Computed values

## rhombohedral francium bismuth bromide FrBiBr6 (R-3)
HSE results
calculated E_gap: 1.21 eV

## Ga3BP4 (P-4m2), +1.5% biaxial strain in the (001) plane
r²SCAN results
min. optical phonon freq. at Γ (imag. as negative): 96.46 cm⁻¹